Simulation summary

r2SCAN run on Al2SiSe (space group I-42d) finished: atomic volume = 23.4 Å³ per atom
HSE06 run on scandium titanium oxide (Sc2TiO5) (space group Cmc2_1) finished: atomic volume = 12.4 Å³ per atom
r2SCANh run on La4Ti5Te3O24 (space group P1) finished: atomic volume = 13.3 Å³ per atom
HSE06 run on cesium lithium gallium oxide (Cs2Li3GaO4) (space group Ibam) finished: atomic volume = 14.9 Å³ per atom
r2SCAN run on AlTi4ON2 (space group P6_3/mmc) finished: atomic volume = 11.4 Å³ per atom
r2SCAN run on scandium indium sulfide (ScInS3) (space group I4_1/amd) finished: atomic volume = 23.4 Å³ per atom
r2SCAN run on LaAgOSe (space group P4/nmm) finished: atomic volume = 20.1 Å³ per atom
r2SCAN run on magnesium indium fluoride (MgInF5) (space group C2/c) finished: atomic volume = 13.1 Å³ per atom